First-principles data

A Zn atom (bonded to 5 O; 3.87 Å from the defect) at an O vacancy holding one H (charge -1; as H on metal; the missing O was bonded to 1 In, 1 Ga and 2 Zn; nearest metals Zn at 1.9 Å, Ga at 1.9 Å, In at 2.3 Å, Zn at 2.4 Å and Ga at 3.5 Å) in low-density a-InGaZnO4 (ρ = 5.53 g/cm³) was studied in HSE06 on r2SCAN geometries (remark: such values missed their lab check; a learned potential made the glass; it may ionize in a larger cell; metals trap two of the electrons, and in HSE06 such forms are almost never as stable as charge +1), where its electric quadrupole interaction constant C_Q(⁶⁷Zn) equals -31.6 MHz.